Simulation summary

At the r²SCAN+rVV10 level, one Cd atom on free-standing pristine monolayer InSe (where it lands) shows an atoms-in-molecules (AIM) charge on Cd of 0.09 e, a Hirshfeld atomic spin moment, Cd of 0.00 μB, a total spin moment of the cell of 0 μB and a nearest-neighbor Cd–Se distance of 3.48 Å. At the r²SCAN+rVV10 level, MoOCl4 adsorbed on a full inhibitor layer of acetic acid (bound by AcOH → C2H3O2* + ½ H2; 5.6 per nm²), less one molecule per cell, on clean TiN(100) (1.78 nm² of surface per supercell) shows a shortest adsorbate–surface Cl–Ti distance (Cl of the adsorbate, Ti of the surface) of 2.47 Å, a shortest adsorbate–surface O–Ti distance (O of the adsorbate, Ti of the surface) of 1.86 Å, a Mo height of the precursor above the pristine layer's top heavy atom of -0.4 Å and a net molecular charge in the adsorbed state (Bader partitioning) of -1.31 e. At the r²SCAN+rVV10 level, a free-standing (010) film of 10 cation layers cut from β (C2/m) Ga2O3 (indexed on a 12.2 × 3.0 × 5.8 Å cell, with 3 HCl taken up on each face per 69 Å² cell) (remark: not checked against measurements; sensitive to the arrangement of H) shows a bond length averaged over cation layer 1 counting inward from the surface with the higher vacuum level E_vac of 1.955 Å, a bond length averaged over cation layer 2 counting inward from the surface with the higher vacuum level E_vac of 1.907 Å, a bond length averaged over cation layer 3 counting inward from the surface with the higher vacuum level E_vac of 1.929 Å, a bond length averaged over cation layer 4 counting inward from the surface with the higher vacuum level E_vac of 1.929 Å, a bond length averaged over cation layer 5 counting inward from the surface with the higher vacuum level E_vac of 1.930 Å and a bond length averaged over cation layer 6 counting inward from the surface with the higher vacuum level E_vac of 1.930 Å. According to one-shot HSE06 on r²SCAN+rVV10 orbitals and geometries, a vacuum-separated ZrO2 (110) slab containing 8 cation planes and constructed from the non-centrosymmetric orthorhombic structure (space group Pca2_1) (bulk P ∥ c, clean slab) (remark: not checked against measurements; the k-mesh can miss a band edge) has an ionisation energy I (mean of top and bottom faces) of 6.58 eV, a depth of the conduction band minimum below the vacuum level, averaged over both faces of 1.40 eV and a theoretical bandgap energy (counting any surface states) of 5.18 eV. According to HSE06, P on Si's site next to interstitial C in 4H-SiC (P63mc) (4H polytype, charge 0, spin 1/2, on the hexagonal site of Si, about Cs symmetry, nucleus: C with 1 C at 1.40 Å, 1 P at 1.67 Å and 2 Si at 1.99 to 2.21 Å, part of the defect and with the most spin) has a smallest-magnitude principal component of the carbon-13 HFC tensor of -6.96 MHz, a principal ¹³C hyperfine coupling constant of intermediate magnitude of -7.64 MHz, a ¹³C hyperfine principal value Azz (largest in magnitude) of 127 MHz and a core spin-polarisation contribution to the ¹³C Fermi contact term of -51.7 MHz. At the rev-vdW-DF2 level, Co(0001) with adsorbed Co(CH2CHCH2) (remark: this method missed its lab check) shows a formation energy (reference species: Co(s), CH4(g), H2(g)) of 3.12 eV. According to ωB97M-V/SMD//B3LYP-D4 with no outer waters, the aqueous conversion of [Cu(C2F3O2)(H2O)3] (distorted tetrahedral, singlet, ligand bound by 1 carboxyl O) to [Cu(C2F3O2)(H2O)] (linear, singlet, ligand bound by 1 carboxyl O) (balanced by liquid water; ligand, in any protonation state: trifluoroacetate) (remark: not checked against measurements) has a standard Gibbs energy change at 25 °C of -14.1 kJ/mol. According to PBE0-D3(BJ)//ωB97X-D3(BJ), the gas-phase dissociation NMe2Pr → (CH3)2NCHCH2CH3 + H (parent molecule: N,N-dimethylpropylamine) (remark: not checked against measurements) has a dissociation energy at 0 K of 3.70 eV.